At the HSE level, a Ru-for-Al substitution (Ru_Al) in CuAu-ordered Ga0.5Al0.5As (atomically ordered alloy) shows an upper limit of the stable charge-state range of 1 e.
At the r²SCAN molecular dynamics level, the recoil ejection of Cl from the surface of chlorinated monoclinic HfO2(-111), with 2.3 terminal Cl and 6.9 bridging Cl per nm² (outward normal impulse on the chlorine atom, bound to the surface via 2 hafnium neighbors and recessed 0.69 Å from the highest atom, recoil energy 6.276 eV, one trajectory in a 1.31 nm² cell at 0 K) shows a net upward shift of the chlorine atom 98.29 fs into the trajectory of 3.56 angstrom.
According to CCSD(T)//ωB97X-D3(BJ), gaseous Mn(CO) (name: carbonylmanganese) (remark: not checked against measurements; spin-contaminated) has a VDE of the anion of 1.12 eV.
According to r²SCAN+rVV10, the etch step *WCl4 + *Cl → WCl5(g) (the W is an adatom, and takes Cl from the terrace) on W(110) with 5.3×10¹⁴ Cl/cm² on its terrace (periodic surface cell, 1.13 nm² in area) has a change in zero-point energy from initial state to transition state of -0.01 eV.
According to r²SCAN+rVV10, the reaction C6H5S* + H* → PhSH at a full inhibitor layer of benzenethiol (bound by PhSH + NH2* → C6H5S* + NH3; 3.4 per nm²) on a-Si3N4 with an areal density of 4.3 per nm² for NH2 and 4.3 per nm² for NH (1.16 nm² of surface per supercell) (remark: this method missed its lab check on layers' densities and losses; its edge-sharing tetrahedra may be unusually reactive; one patch of a glass that a learned potential made; the slab has a lower form) has a reaction energy ΔE, products in the adsorbed state of 2.99 eV, an E_rxn, separated final state of 3.82 eV and a by-product desorption energy of 0.83 eV.
At the ωB97X-D3(BJ) level, gaseous TaH2F (name: fluorodihydridotantalum) shows an ω_harm (mode 1 of 6, numbered by increasing wavenumber) of 318 cm⁻¹, an ω_harm (mode 2 of 6, numbered by increasing wavenumber) of 387 cm⁻¹, an ω_harm (mode 3 of 6, numbered by increasing wavenumber) of 624 cm⁻¹, an ω_harm (mode 4 of 6, numbered by increasing wavenumber) of 756 cm⁻¹, an ω_harm (mode 5 of 6, numbered by increasing wavenumber) of 1818 cm⁻¹ and an ω_harm (mode 6 of 6, numbered by increasing wavenumber) of 1849 cm⁻¹.
At the CCSD(T)//PBE0-D3(BJ) level, the gas-phase reaction NiCl2 + NH3 → NiCl(NH2) + HCl (remark: not checked against measurements; the saddle lies below the separated products; the program warned about an electronic state; a large T1 diagnostic; the barrier from the reactants' complex may be much higher) shows a ΔH‡ (298 K), one step, relative to separated reactants of 51.5 kJ mol⁻¹.
According to CCSD(T)//ωB97X-D3(BJ), dissociative electron attachment to gas-phase SbFBr2 yielding SbBr2⁻ + F (remark: not checked against measurements; a ground state's spin is unsure) has a thermochemical threshold E_th(0 K) of 2.60 eV.
According to r²SCAN, the C-N pair (C_i–N_C) in diamond (carbon) (minimum-energy configuration at every charge state) has a defect relaxation volume for q = 0 of 10.1 Å^3, a biaxial strain coefficient of the defect formation energy ((001) plane, tensile positive), lowest value over all orientations, charge state 0 of -698 meV/%, a max. slope of formation energy vs. (001) biaxial tensile strain across orientational variants of the defect, charge 0 of -120 meV/%, a dE_f/dε for uniaxial stress ∥ [110] (ε > 0 in tension, q = 0, min. over orientations) of -344 meV/% and a strain derivative of the defect formation energy for uniaxial stress along [110] (tensile strain positive), charge state 0, maximum over defect orientations of -50 meV/%.
According to r²SCAN+rVV10, the reaction P(SiH3)3(g) + Cl* → P(SiH3)2* + SiH3Cl(g) (exchange with a surface group; the two bonds swap partners) at a surface Ge atom on Cl-covered Ge(110) (1.36 nm² cell) (remark: not checked against measurements; includes a rearrangement after desorption; includes the strain of a crowded layer) has an overall energy barrier including desorption (largest rise from any state to a later one) of 2.35 eV.
At the transition-state theory on rev-vdW-DF2//r²SCAN+rVV10 level, bis(ethylcyclopentadienyl)ruthenium adsorbed on a full inhibitor layer of butyl(dimethylamino)dimethylsilane (bound by SiMe2(nBu)(NMe2) + H* → SiC6H15* + C2H7N; 2.1 per nm²), less one molecule per cell, on a-SiO2 slab with 4.1 surface OH per nm² (1.45 nm² of surface per supercell) (remark: not checked against measurements; one patch of a glass that a learned potential made; the slab has a lower form; with estimated vibrations) shows an Arrhenius activation energy E_a,des for desorption of the intact molecule, T = 250 °C of 0.89 eV, a log10 of the rate coefficient for molecular desorption in s⁻¹ at 150 °C of 7.6, a log10 of the rate coefficient for molecular desorption in s⁻¹ at 250 °C of 9.7 and a log10 of the rate coefficient for molecular desorption in s⁻¹ at 350 °C of 11.0.
At the transition-state theory with Eckart tunneling on ωB97M-V//ωB97X-D3(BJ) level, the gas-phase reaction SiCl(CH3)3 + Si(OH)3(Si(OH)3) → Si(CH3)3(Si(OH)3) + SiCl(OH)3 (second reactant: a molecular model of an oxygen vacancy, which is an Si-Si bond; surface modeled: silica) (remark: not checked against measurements; another of the model's groups binds in the highest saddle, which may lie too low) shows a base-10 logarithm of the limiting high-pressure rate constant k_∞ in cm³ molecule⁻¹ s⁻¹ at 100 °C of -46.5, a base-10 logarithm of the limiting high-pressure rate constant k_∞ in cm³ molecule⁻¹ s⁻¹ at 200 °C of -40.3, a base-10 logarithm of the limiting high-pressure rate constant k_∞ in cm³ molecule⁻¹ s⁻¹ at 300 °C of -36.2 and a base-10 logarithm of the limiting high-pressure rate constant k_∞ in cm³ molecule⁻¹ s⁻¹ at 400 °C of -33.4.